DFT results

[HSE06 hybrid DFT] α-Al2O3 (R-3c), oxygen vacancy neighboring gallium at the aluminum position, spin-polarized, total moment 1 μB at charge state +1 and 0 μB at charge state 0 (remark: one charge is never the lowest (negative U); such values missed their lab check): emission linewidth at 0 K for electron capture by the +1 charge state = 0.65 eV, emission bandwidth at 0 K for hole capture by a center of charge 0 = 0.64 eV
[DD-r2SCAN] 4H-SiC (P6_3mc), hydrogen at an interstitial site neighboring vanadium at the silicon position, k configuration on the Si sublattice, M(q = +2) = 0 μ_B, M(q = +1) = 1 μ_B (remark: such values missed their lab check): emission linewidth at 0 K for electron capture by the +2 charge state = 0.36 eV
[r2SCAN meta-GGA] monoclinic HfO2 (P2_1/c), lanthanum at the hafnium position neighboring carbon at the oxygen position, O site type: 4 × Hf at mean 2.20 Å, spin polarization 0 μB at q = -1 and 1 μB at q = -2, metastable minimum used for q = -1 (remark: a lower electronic state was found; the host also self-traps holes; such values missed their lab check): emission bandwidth at 0 K for hole capture by a center of charge -2 = 0.44 eV
[HISS] diamond cubic Si, oxygen at an interstitial site neighboring a substitutional nitrogen atom, spin-polarized, total moment 1 μB at charge state 0 and 0 μB at charge state -1 (remark: such values missed their lab check): emission bandwidth at 0 K for hole capture by a center of charge -1 = 0.22 eV
[HISS] w-AlN, nitrogen vacancy neighboring boron at the aluminum position, spin-polarized, total moment 0 μB at charge state +1 and 1 μB at charge state 0 (remark: such values missed their lab check): emission bandwidth at 0 K for hole capture by a center of charge 0 = 0.72 eV
[DD-r2SCAN] monoclinic ZrO2, carbon at the oxygen position, O site type: 3 × Zr at mean 2.09 Å, spin polarization 1 μB at q = +1 and 0 μB at q = 0, metastable minimum used for q = 0 (remark: one charge is never the lowest (negative U); such values missed their lab check): emission linewidth at 0 K for electron capture by the +1 charge state = 0.55 eV
[r2SCAN meta-GGA] low quartz (SiO2), technetium at the silicon position, total magnetic moment 3 μB for q = -2 and 4 μB for q = -3, metastable configuration at q = -2 (remark: an unsure charge correction; such values missed their lab check): emission bandwidth at 0 K for hole capture by a center of charge -3 = 0.59 eV
[r2SCAN meta-GGA] cubic diamond (C), substitutional nitrogen atom, spin-polarized, total moment 0 μB at charge state +1 and 1 μB at charge state 0 (remark: such values missed their lab check): emission bandwidth at 0 K for hole capture by a center of charge 0 = 0.53 eV